Calculations on RbNa2MnO4 in I-4 with DD-r2SCANH yield a net spin moment of 0.25 μ_B/atom.
Calculations on Zr₂VN₃ in Immm (uniaxial [100] strain of +0.5%) with DFT-r2SCAN yield a net spin moment of 0.34 μ_B/atom.
With HISS, we obtain for Ti₄TaCrB₄ in P3m1 (cell parameters taken from Ti₄TaCrC₄) a net spin moment of 0.22 μ_B/atom.
Calculations on CaCoF₅ in C2/m (-2% isotropic strain within the (001) plane) with DFT-r2SCAN yield a net spin moment of 0.00 μ_B/atom.
Calculations on Mn2Pt3Ni3 in P1 with MS-PBEl (remark: doubtful) yield a net spin moment of 0.00 μ_B/atom.
With DFT-HSE06, we obtain for Mn3Fe3Pt2Ni2 in P4mm a net spin moment of 2.29 μ_B/atom.
Calculations on TiCo₅ in F4̄3m (+0.75% isotropic strain within the (001) plane) with DFT-r2SCAN (remark: doubtful) yield a net spin moment of 1.26 μ_B/atom.
With DFT-r2SCAN, we obtain for Ni5Al in P4/mmm a net spin moment of 0.32 μ_B/atom.
Calculations on ZrMnZn₃Hg in R3m (uniaxial [0001] strain of +2.4%) with WC yield a net spin moment of 0.21 μ_B/atom.
With DFT-PBEsol, we obtain for CoAuIn in Imma a net spin moment of 0.32 μ_B/atom.
With DFT-PBEsol, we obtain for Co4RhNiAl6 in Imm2 (+1% uniaxial strain along [001], other dimensions held) a net spin moment of 0.06 μ_B/atom.
Calculations on Co₂PtSiGe in Amm2 (at 6 GPa) with AM05 yield a net spin moment of 0.00 μ_B/atom.
With revTPSS, we obtain for SrRuFeO₆ in P3̄1m (remark: not the ground state) a net spin moment of 0.32 μ_B/atom.
With HISS, we obtain for TiNb3S4Se4 in P3m1 (at 1.5 GPa) a net spin moment of 0.24 μ_B/atom.
Calculations on FeNb2O6 in P42/mnm with r2SCAN+rVV10 yield a net spin moment of 0.44 μ_B/atom.
Calculations on Fe₄IrAl₅ in P4/mmm (+1.6% isotropic strain within the (001) plane) with MGGAC yield a net spin moment of 0.78 μ_B/atom.
With r2SCAN-L, we obtain for Ru3Co2 in I4/mmm a net spin moment of 0.61 μ_B/atom.
Calculations on Ca₂Co₂Cu in Immm with WC yield a net spin moment of 0.33 μ_B/atom.
Calculations on PuPt₂Si₂ in P4/nmm (+1.5% isotropic strain within the (001) plane) with PBEsol+SOC (remark: not the ground state) yield a net spin moment of 0.96 μ_B/atom.
Calculations on Sr₂CrNbO₆ in C2/m (ferromagnetic configuration) with LDA+U yield a net spin moment of 0.30 μ_B/atom.
Calculations on MnIr₂Sn in Fm3̄m (cell parameters taken from MnIr₂Ga) with MS-PBEl yield a net spin moment of 1.22 μ_B/atom.
With r2SCAN+rVV10, we obtain for Ca₂NiO₃F in P4/nmm (cell parameters taken from Sr₂NiO₃F) a net spin moment of 0.14 μ_B/atom.
Calculations on NbCoCu₄ in F4̄3m (cell parameters taken from NbIrCu₄) with r2SCAN+rVV10 yield a net spin moment of 0.11 μ_B/atom.
With PBEsol+SOC, we obtain for LiFeBr₂I₂ in C2 (-1.5% isotropic strain within the (001) plane) a net spin moment of 0.00 μ_B/atom.